Computed values

| Crystal | Symmetry | Case | Functional | Remark | Result |
|---|---|---|---|---|---|
| NH2- and NH-covered beta-phase Si3N4(0001) (6.0 and 6.0 per nm², respectively) | - | N atom (in H5N2Si; bonded to H, N and Si; accepting an H bond from N) of the adsorbed product of the step N-SiH2Cl* + N2H4 → N-SiH2(NHNH2)* + HCl (earlier: SiH2Cl2 binds at N-H and loses Cl as HCl), surface coverage 0.67 nm⁻² | HSE06 ΔSCF on r²SCAN+rVV10 geometries | not checked against measurements; the product may have lower forms | BE(N 1s) − BE(N 1s, N bonded to 2 H and N in N2H4 gas) -2.48 eV |
| wurtzite aluminium nitride | P63mc | Sc_Al-Sc_Al, charge 0, atom: N with 2 Al at 1.85 to 1.86 Å and 2 Sc at 2.03 to 2.06 Å, 2.0 Å from the defect | HSE06 ΔSCF on r²SCAN geometries | such values missed their lab check | change in nitrogen 1s binding energy from its perfect-crystal value -0.55 eV |